Calculated properties

At the r2SCAN level, cubic intermetallic LiInPtSn in F-43m, no. 216 shows an atomic volume of 18.1 Å3/atom.

At the r2SCAN level, a 2D form of molybdenum selenide (MoSe2) shows an electron affinity χ of 4.07 eV.

At the PET-MAD-S 1.6 (machine-learned potential) level, orthorhombic lanthanum niobium oxide (La3NbO7) in Cmcm, no. 63 (+2.4% uniaxial strain along [100]) shows a total energy per atom referenced to zero strain of 4.275 meV/atom and an axial stress under uniaxial loading (tensile positive) of 3.979 GPa.

At the r2SCAN+D3(BJ) level, rhombohedral GaAlNAs in R3m, no. 160 shows a calculated band gap Eg of 0.00 eV.

At the LDA level, cubic GeBr4 in P-43m, no. 215 (+4.5% biaxial strain in the (001) plane) shows a conduction-band effective mass of 0.40 mₑ.

According to PBE+D3(BJ), hexagonal WMoS2Se2 in P-6m2, no. 187 (-3% biaxial strain in the (0001) plane) (remark: without LO-TO splitting) has a highest phonon wavenumber at q = 0 (without LO–TO splitting) of 469 1/cm.

According to HSEsol, orthorhombic WTe3O12 in Pmm2, no. 25 has a calculated band gap Eg of 0.00 eV.

At the AM05 level, monoclinic magnesium mercury zinc oxide (MgHg2Zn2O5) in C2/m, no. 12 shows an atomic volume of 11.6 Å3/atom.

At the PBE level, hexagonal lithium strontium phosphide (LiSrP) in P-62m, no. 189 shows a formation energy of -0.98 eV/atom.

At the LDA level, ZrTaTe4 in P-3m1 (-1.5% uniaxial strain along [11-20]) shows a density of states N(E) averaged over approximately EF ± 0.2 eV of 0.549 states/eV per atom, a total energy per atom referenced to zero strain of 1.717 meV/atom and an axial stress under uniaxial loading (tensile positive) of -1.332 GPa.

At the PBEsol level, Ba2SrTi3O9 in Amm2 shows a longest center-to-vertex distance in the Ti coordination polyhedron of 2.114 Å.

According to PBE, tetragonal GeTiO4 in P-421m, no. 113 (on the lattice of HfTiO4) has a lowest ω_opt(Γ) (< 0 if imaginary) of -212.4 1/cm.

At the MACE-MPA-0 (machine-learned potential) level, tetragonal bismuth ruthenium aluminum oxide (Bi2RuAlO6) in I4/m, no. 87 shows an atomic volume of 11.8 Å3/atom.

At the rev-vdW-DF2 level, hexagonal MnVN2Br2 in P-6m2, no. 187 shows a net magnetic moment μ of 0.89 μ_B/atom.

According to optB88-vdW, GeSi3O8 in Immm (+3% biaxial strain in the (010) plane, other dimensions held) has a harmonic average of the effective mass of holes over crystal directions of 1.376 mₑ.

Measurements on unstrained SiO2 (amorphous, fused quartz) find a density of 2200 kg/m³ (298 K). According to PBEsol, SiO2 in Ima2 (+1.5% biaxial strain in the (001) plane) has a mass per unit volume of 1.775 g/cm³, a mean nearest-neighbor separation of 1.630 Å, a shortest Si–neighbor distance in the first coordination shell of 1.626 Å, a longest center-to-vertex distance in the Si coordination polyhedron of 1.640 Å and a relative change in the (001) interplanar spacing of 0.450 %.